DFT results

According to r²SCAN, YFe6Ge6 (Cmcm) has a modulus of rigidity of 81.6 GPa, a Young's modulus (Y) of 202 GPa, a Poisson coefficient of 0.24, a density of 7.70 g cm⁻³, a bulk modulus (K) of 128 GPa and a universal anisotropy index (5G_V/GR + KV/KR − 6) of 0.28.
According to r2SCAN+rVV10, orthorhombic CsCuO (#63) has a modulus of rigidity of 7.7 GPa, a Young's modulus (Y) of 21.0 GPa, a Poisson coefficient of 0.35, a density of 4.67 g cm⁻³, a bulk modulus (K) of 21.9 GPa and a universal anisotropy index (5G_V/GR + KV/KR − 6) of 1.8.
At the r²SCAN level, Sc2TiInC (P4/mmm) shows a modulus of rigidity of 94.9 GPa, a Young's modulus (Y) of 224 GPa, a Poisson coefficient of 0.18, a density of 5.04 g cm⁻³, a bulk modulus (K) of 117 GPa and a universal anisotropy index (5G_V/GR + KV/KR − 6) of 0.06.
According to r²SCAN, hexagonal Y4BiN3 (#194) has a modulus of rigidity of 69.9 GPa, a Young's modulus (Y) of 176 GPa, a Poisson coefficient of 0.26, a density of 7.06 g cm⁻³, a bulk modulus (K) of 124 GPa and a universal anisotropy index (5G_V/GR + KV/KR − 6) of 0.01.
According to r2SCAN+rVV10, orthorhombic BaGd2Te4 (#62) has a modulus of rigidity of 21.0 GPa, a Young's modulus (Y) of 54.2 GPa, a Poisson coefficient of 0.29, a density of 6.35 g cm⁻³, a bulk modulus (K) of 42.4 GPa and a universal anisotropy index (5G_V/GR + KV/KR − 6) of 0.15.
At the r²SCAN level, tetragonal AgGaGeO4 (#82) shows a modulus of rigidity of 22.0 GPa, a Young's modulus (Y) of 60.3 GPa, a Poisson coefficient of 0.37, a density of 5.06 g cm⁻³, a bulk modulus (K) of 74.8 GPa and a universal anisotropy index (5G_V/GR + KV/KR − 6) of 0.50.
In experiments on GeO2 (amorphous), the Young's modulus is 43 GPa and the Poisson's ratio is 0.192. In experiments on GeO2 (amorphous, vitreous), the shear modulus is 18.9 GPa (77 K). In experiments on GeO2 (phase not stated), the density is 4.228 g/cm³ (given as specific gravity). In experiments on GeO2 (rutile, P42/mnm), the bulk modulus is 257.6 GPa (ultrasonics). According to r²SCAN, monoclinic GeO2 (#15) has a modulus of rigidity of 13.3 GPa, a Young's modulus (Y) of 33.8 GPa, a Poisson coefficient of 0.27, a density of 3.03 g cm⁻³, a bulk modulus (K) of 16.1 GPa and a universal anisotropy index (5G_V/GR + KV/KR − 6) of 19.
According to r²SCAN, tetragonal Zr2Ni9Sn (#123) has a modulus of rigidity of 90.9 GPa, a Young's modulus (Y) of 235 GPa, a Poisson coefficient of 0.29, a density of 9.02 g cm⁻³, a bulk modulus (K) of 187 GPa and a universal anisotropy index (5G_V/GR + KV/KR − 6) of 0.27.
According to r²SCAN, rhombohedral CaMgSe2 (#166) has a modulus of rigidity of 37.3 GPa, a Young's modulus (Y) of 92.4 GPa, a Poisson coefficient of 0.24, a density of 3.98 g cm⁻³, a bulk modulus (K) of 58.5 GPa and a universal anisotropy index (5G_V/GR + KV/KR − 6) of 0.01.
According to r²SCAN, monoclinic Ba5Al2Ge7 (#12) has a modulus of rigidity of 27.8 GPa, a Young's modulus (Y) of 68.1 GPa, a Poisson coefficient of 0.22, a density of 5.08 g cm⁻³, a bulk modulus (K) of 40.8 GPa and a universal anisotropy index (5G_V/GR + KV/KR − 6) of 0.04.
According to r2SCAN+U, rhombohedral Ti3VSb2(PO4)6 (#146) has a modulus of rigidity of 43.3 GPa, a Young's modulus (Y) of 108 GPa, a Poisson coefficient of 0.25, a density of 3.47 g cm⁻³, a bulk modulus (K) of 69.5 GPa and a universal anisotropy index (5G_V/GR + KV/KR − 6) of 0.25.
At the r²SCAN level, monoclinic Sc6Si2SeS3 (#12) shows a modulus of rigidity of 60.7 GPa, a Young's modulus (Y) of 149 GPa, a Poisson coefficient of 0.22, a density of 3.62 g cm⁻³, a bulk modulus (K) of 89.9 GPa and a universal anisotropy index (5G_V/GR + KV/KR − 6) of 0.40.
At the r²SCAN level, RhPdGa2 (C2/m) shows a modulus of rigidity of 48.9 GPa, a Young's modulus (Y) of 134 GPa, a Poisson coefficient of 0.37, a density of 10.3 g cm⁻³, a bulk modulus (K) of 176 GPa and a universal anisotropy index (5G_V/GR + KV/KR − 6) of 1.4.
According to r²SCAN, Sr5Mg (C2/m) has a modulus of rigidity of 8.0 GPa, a Young's modulus (Y) of 19.9 GPa, a Poisson coefficient of 0.25, a density of 2.53 g cm⁻³, a bulk modulus (K) of 13.3 GPa and a universal anisotropy index (5G_V/GR + KV/KR − 6) of 1.1.
According to r²SCAN, cubic TiPtZn2 (#216) has a modulus of rigidity of 33.3 GPa, a Young's modulus (Y) of 93.4 GPa, a Poisson coefficient of 0.40, a density of 10.7 g cm⁻³, a bulk modulus (K) of 162 GPa and a universal anisotropy index (5G_V/GR + KV/KR − 6) of 21.
According to r²SCAN, LaIrPtP2 (P4/nmm) has a modulus of rigidity of 67.4 GPa, a Young's modulus (Y) of 178 GPa, a Poisson coefficient of 0.32, a density of 11.1 g cm⁻³, a bulk modulus (K) of 168 GPa and a universal anisotropy index (5G_V/GR + KV/KR − 6) of 0.18.